Computed values

Task: estimate the r²SCAN, against HSE06's band edges result for Sc on the Ni site in Mg6NiO8 (Fm-3m, cubic).
Answer: acceptor ionization energy 1.19 eV, distance of the deepest charge transition level from the closer band edge 1.19 eV, peak emission energy E_em of the defect 1.59 eV and classical capture barrier 1.55 eV

Task: estimate the a hydrogen-like model (on r²SCAN's band mass) result for K on the Sr site in Sr5Sn2P6 (Pbam, orthorhombic) (remark: a hydrogen-like estimate).
Answer: acceptor ionization energy 0.03 eV and distance of the deepest charge transition level from the closer band edge 0.03 eV

Task: estimate the r²SCAN+rVV10, against HSE06's band edges result for Ni on the Si site in Ag2SiSe3 (Cmc21, orthorhombic).
Answer: acceptor ionization energy 0.48 eV and distance of the deepest charge transition level from the closer band edge 0.48 eV

Task: estimate the r²SCAN, against HSE06's band edges result for Rh on the P site in Cu2P7 (C2/m, monoclinic).
Answer: acceptor ionization energy 0.92 eV and distance of the deepest charge transition level from the closer band edge 0.37 eV

Task: estimate the r²SCAN+rVV10, against HSE06's band edges result for interstitial P in CsBiHgSe3 (Cmcm).
Answer: acceptor ionization energy 0.93 eV

Q: What does r²SCAN, against HSE06's band edges give for Sc on the Ge site in Cu2GeO3 (Cc, monoclinic)?
A: The acceptor ionization energy is 0.58 eV, the distance of the deepest charge transition level from the closer band edge is 0.58 eV, the peak emission energy E_em of the defect is 0.75 eV and the classical capture barrier is 0.65 eV.

Q: What does r²SCAN+rVV10, against HSE06's band edges give for Fe on the Ga site in AgGaTeS (Cc, monoclinic)?
A: The acceptor ionization energy is 0.87 eV and the distance of the deepest charge transition level from the closer band edge is 0.76 eV.

Task: estimate the a hydrogen-like model (on r²SCAN+rVV10's band mass) result for interstitial F in Ag2CdSiTeSe3 (Cm, monoclinic) (remark: a hydrogen-like estimate).
Answer: acceptor ionization energy 0.10 eV and distance of the deepest charge transition level from the closer band edge 0.10 eV

Task: estimate the r²SCAN+rVV10, against HSE06's band edges result for As on the Te site in Cd4BeTe5 (I-4, tetragonal).
Answer: acceptor ionization energy 0.33 eV and distance of the deepest charge transition level from the closer band edge 0.33 eV

Task: estimate the r²SCAN+rVV10, against HSE06's band edges result for a B monovacancy in zinc-blende BP.
Answer: acceptor ionization energy 0.94 eV and distance of the deepest charge transition level from the closer band edge 0.94 eV

Q: What does a hydrogen-like model (on r²SCAN's band mass) give for Cd on the In site in ordered In0.75Ga0.25P (P-43m, cubic) (remark: a hydrogen-like estimate)?
A: The acceptor ionization energy is 0.05 eV and the distance of the deepest charge transition level from the closer band edge is 0.05 eV.

Task: estimate the r²SCAN+rVV10, against HSE06's band edges result for Ag on the Mg site in Mg2CdSeS2 (Cmc21, orthorhombic).
Answer: acceptor ionization energy 1.50 eV